Computed values

Crystal & Case & Method & Remark & Result \\
\hline
low-cristobalite SiO$_2$ (101) facet terminated by single silanols at 4.9/nm² & surface O atom (bonded to Si, and to Si of the adsorbate; 0.1 Å above the adsorbate-free surface's top heavy atom) beside the adsorbed product of the step O-SiH(NMe2)2* + H → O-Si(NMe2)2* + H2 (earlier: SiH(NMe2)3 binds at O-H and loses NMe2 as HNMe2), θ = 0.61 nm⁻² & HSE06 ΔSCF on r2SCAN+rVV10 geometries & its lab check passed, but had no case like this; the product may have lower forms & O 1s BE (vs. E$_{vac}$ of the adsorbate-free surface, one-point calibration to experiment) 537.62 eV; ΔBE(O 1s) vs. the substrate peak -0.33 eV \\
H-covered Si(100)-p(2×1) with all dimers doubly occupied (one H per dimer Si) & O atom (in C5H9O2; bonded to C, and to Si of the surface; accepting an H bond from O) of reacted acetylacetone (enol) (turned into C5H9O2 (with H from the slab, on Si)), θ = 0.85 nm⁻² & r2SCAN ΔSCF on r2SCAN+rVV10 geometries & other products may be lower & O 1s BE (vs. E$_{vac}$ of the adsorbate-free surface, one-point calibration to experiment) 536.33 eV \\
bare Co(0001) & O atom (bonded to H and C; donating an H bond to O) of intact adsorbed acetylacetone (enol), coverage 1.19 per nm² & PBEsol ΔSCF on r2SCAN+rVV10 geometries & its lab check passed, but had no case like this & O 1s binding energy (referenced to the Fermi level, calibrated to one measured line) 532.27 eV \\
gaseous tert-butanol (tBuOH) & O atom (bonded to H and C), free gas-phase molecule & HSE06 ΔSCF on r2SCAN+rVV10 geometries & - & O 1s ionization potential (IP, relative to vacuum, aligned to one experimental line) 538.27 eV; O 1s binding energy shift relative to O bonded to 2 H in gas-phase H$_2$O -1.63 eV \\
Ir(111)-(2×2) with 0.25 ML of O in fcc sites & surface O atom (bonded to 3 Ir, and to Zr of the adsorbate; 0.2 Å above the adsorbate-free surface's top heavy atom) beside intact adsorbed ZrCp(NMe2)3, θ = 0.98 nm⁻² & RPBE ΔSCF on r2SCAN+rVV10 geometries & its lab check passed, but had no case like this & O 1s binding energy (referenced to the Fermi level, calibrated to one measured line) 530.24 eV \\
hydroxylated (111) surface of MgO with a bridging OH coverage of 13.1 nm⁻² & O atom (in ClMoO2; bonded to Mo; accepting an H bond from O; one of 2 alike) of the adsorbed product of the step O-H* + MoO2Cl2 → O-MoO2Cl* + HCl, θ = 1.09 nm⁻² & r2SCAN ΔSCF on r2SCAN+rVV10 geometries & its lab check passed, but had no case like this; the product may have lower forms; less sure, as electrons probably drifted into a level that the hole pulls down & O 1s BE (vs. E$_{vac}$ of the adsorbate-free surface, one-point calibration to experiment) 533.29 eV; ΔBE(O 1s) vs. the substrate peak 1.06 eV; final-state (screening) contribution to the O 1s binding energy shift from the substrate line -0.99 eV \\
amorphous Al$_2$O$_3$ bearing 7.2 fluorine atoms per square nanometer & surface O atom (bonded to 2 Al, and to O of the adsorbate; 2.0 Å below the adsorbate-free surface's top heavy atom) beside adsorbed atomic O, θ = 0.90 nm⁻² & PBEsol ΔSCF on r2SCAN+rVV10 geometries & its lab check passed, but had no case like this; one small patch, and a learned potential made the glass; the surface is metastable, as it has a lower form; a bond of the surface opens & O 1s BE (vs. E$_{vac}$ of the adsorbate-free surface, one-point calibration to experiment) 539.62 eV; ΔBE(O 1s) vs. the substrate peak 1.88 eV \\
clean (100)-oriented TiN surface & O atom (bonded to C) of intact adsorbed CO, θ = 0.86 nm⁻² & PBEsol ΔSCF on r2SCAN+rVV10 geometries & its lab check passed, but had no case like this & O 1s binding energy (referenced to the Fermi level, calibrated to one measured line) 533.07 eV \\
bare W(110) & O atom (in C4H10AlO; bonded to C and Al, and to W of the surface) of reacted AlMe2(OiPr) (split into C4H10AlO (on W) and CH3 (on W)), coverage 0.88 per nm² & PBEsol ΔSCF on r2SCAN+rVV10 geometries & its lab check passed, but had no case like this; other products may be lower & O 1s binding energy (referenced to the Fermi level, calibrated to one measured line) 531.76 eV \\
hydroxylated monoclinic HfO2(-111), with 2.3 terminal OH and 2.3 bridging OH per nm² & surface O atom (bonded to Hf, and to Ta of the adsorbate; 0.2 Å above the adsorbate-free surface's top heavy atom) beside the adsorbed product of the step O-H* + TaCl5 → O-TaCl4* + HCl, coverage 0.76 per nm² & PBEsol ΔSCF on r2SCAN+rVV10 geometries & its lab check passed, but had no case like this; the product may have lower forms & O 1s BE (vs. E$_{vac}$ of the adsorbate-free surface, one-point calibration to experiment) 535.66 eV; ΔBE(O 1s) vs. the substrate peak 0.31 eV \\
hydroxylated h-La$_2$O$_3$(0001) with 10.0 OH nm⁻² & O atom (in ClMoO2; bonded to Mo, and to La of the surface; accepting an H bond from O) of the adsorbed product of the step O-H* + MoO2Cl2 → O-MoO2Cl* + HCl, θ = 0.83 nm⁻² & PBEsol ΔSCF on r2SCAN+rVV10 geometries & its lab check passed, but had no case like this; one of several forms of this termination; the surface is metastable, as it has a lower form; the product may have lower forms; a little less sure, as it converged slowly & O 1s BE (vs. E$_{vac}$ of the adsorbate-free surface, one-point calibration to experiment) 534.34 eV \\
amorphous InGaZnO$_4$ with a surface OH density of 6.9 nm⁻² & surface O atom (bonded to H and Ga, and to W of the adsorbate; donating an H bond to O; 1.4 Å below the adsorbate-free surface's top heavy atom) beside the adsorbed product of the step O-WF5* + H2O → O-WF4(OH)* + HF (earlier: WF6 binds at O-H and loses F as HF), θ = 0.86 nm⁻² & PBEsol ΔSCF on r2SCAN+rVV10 geometries & its lab check passed, but had no case like this; one small patch, and a learned potential made the glass; the surface is metastable, as it has a lower form; the product may have lower forms & O 1s BE (vs. E$_{vac}$ of the adsorbate-free surface, one-point calibration to experiment) 536.91 eV; ΔBE(O 1s) vs. the substrate peak 2.27 eV \\
hydroxyl-covered m-ZrO$_2$($\bar{1}$11) with terminal OH at 2.3/nm², bridging OH at 2.3/nm² and H$_2$O at 2.3/nm² & surface O atom (bonded to 3 Zr; 1.7 Å below the surface's top heavy atom; one of 6 alike) & HSE06 ΔSCF on r2SCAN+rVV10 geometries & its lab check passed, but had no case like this & O 1s ionization potential (IP, relative to vacuum, aligned to one experimental line) 534.25 eV; ΔBE(O 1s) vs. the substrate peak -0.25 eV \\
bare β-Ga2O3(010) & surface O atom (bonded to 3 Ga; level with the surface's top heavy atom; one of 4 alike) & HSE06 ΔSCF on r2SCAN+rVV10 geometries & its lab check passed, but had no case like this; the surface is metastable, as it has a lower form & O 1s ionization potential (IP, relative to vacuum, aligned to one experimental line) 536.64 eV; ΔBE(O 1s) vs. the substrate peak 0.35 eV \\
hydroxylated bixbyite In2O3(111), with 3.4 bridging OH per nm² & surface O atom (bonded to H and 2 In; level with the surface's top heavy atom; one of 3 alike) & PBEsol ΔSCF on r2SCAN+rVV10 geometries & - & O 1s ionization potential (IP, relative to vacuum, aligned to one experimental line) 535.41 eV; ΔBE(O 1s) vs. the substrate peak 1.35 eV \\
Ru(0001) slab with an ordered (2×2) overlayer of O adatoms in threefold hcp positions (¼ monolayer) & surface O atom (bonded to 2 Ru, and to C of the adsorbate; 0.5 Å above the adsorbate-free surface's top heavy atom) beside intact adsorbed hexafluorobutadiene, θ = 0.99 nm⁻² & RPBE ΔSCF on r2SCAN+rVV10 geometries & its lab check passed, but had no case like this; at best metastable, as a reacted form is lower; a bond of the surface opens & O 1s binding energy (referenced to the Fermi level, calibrated to one measured line) 531.19 eV \\